Calculations on a SnS-type PbSnSeTe monolayer in which Sn and Te sit on the upper side and Pb and Se on the lower side (after relaxation of an initially polar structure) with HSE06 on r²SCAN+rVV10 geometries (remark: not checked against measurements) yield an in-plane polarization P_2D of 121 pC/m, an out-of-plane electrostatic potential difference Δφ, vacuum above minus below of -0.542 V and a metal-ion effective charge averaged over its polar off-centering of 5.5 e.